First-principles data

[transition-state theory on rev-vdW-DF2//r2SCAN+rVV10] methylated amorphous SiO2 as a model for SiOCH, with 2.8 Si–CH3 nm⁻² and 1.4 OH nm⁻², (dimethylamino)dimethyl(octyl)silane adsorbed, 2.90 nm² cell, gas at 10 Pa (remark: not checked against measurements; one patch of a glass that a learned potential made; the slab may have a lower form): log10 of the equilibrium fractional coverage of the molecular (non-dissociated) precursor state at 250 °C, ignoring its reactions = -8.0
[transition-state theory on rev-vdW-DF2//r2SCAN+rVV10] clean Ru(0001) surface, HfCl4 adsorbed on a full inhibitor layer of bis(dimethylamino)dimethylsilane (bound by SiMe2(NMe2)2 → SiC6H17N2* + ½ H2; 1.9 per nm²), less one molecule per cell,, 1.57 nm² cell, gas at 10 Pa (remark: not checked against measurements; with estimated vibrations): log10 of the equilibrium fractional coverage of the molecular (non-dissociated) precursor state at 250 °C, ignoring its reactions = 0.0
[transition-state theory on ωB97M-V//r2SCAN+rVV10] a-HfO2 (6.7 OH/nm²), H2O adsorbed on a full inhibitor layer of trichloro(propyl)silane (bound by Si(nPr)Cl3 + H* → SiC3H7Cl2* + HCl; 2.5 per nm²), 1.19 nm² cell, gas at 10 Pa (remark: r2SCAN+rVV10 missed its lab check on layers' densities and losses; one patch of a glass that a learned potential made): log10 of the equilibrium fractional coverage of the molecular (non-dissociated) precursor state at 250 °C, ignoring its reactions = -4.6
[transition-state theory on r2SCAN+rVV10] clean Cu(111) surface, Hf(NO3)4 adsorbed on a full inhibitor layer of acetylacetone (enol) (bound by Hacac → C5H7O2* + ½ H2; 2.7 per nm²), less one molecule per cell,, 1.48 nm² cell, gas at 10 Pa (remark: not checked against measurements; with estimated vibrations): log10 of the equilibrium fractional coverage of the molecular (non-dissociated) precursor state at 250 °C, ignoring its reactions = 0.0